The reaction AsH3(g) + H* → AsH2* + H2(g) (exchange with a surface group; the two bonds swap partners) at a surface Si atom at a step's edge on H/Si(001)-(2×1) with unrebonded SB-type steps (surface supercell of 4.73 nm²) was studied in transition-state theory on ωB97M-V//r²SCAN+rVV10 (remark: not checked against measurements), where its log10 of the rate of crossing the barrier in s⁻¹ (from the gas at 1 Torr, per free site, 400 °C) equals -13.4, its log10 of the rate of crossing the barrier in s⁻¹ (from the gas at 1 Torr, per free site, 600 °C) equals -9.6, its log10 of the rate of crossing the barrier in s⁻¹ (from the gas at 1 Torr, per free site, 800 °C) equals -7.2, its log10 of the rate of crossing the barrier in s⁻¹ (from the gas at 1 Torr, per free site, 1000 °C) equals -5.5, its log10 of the rate constant of crossing the barrier in s⁻¹ (from the adsorbed state, 400 °C) equals -5.9 and its log10 of the rate constant of crossing the barrier in s⁻¹ (from the adsorbed state, 600 °C) equals -1.8.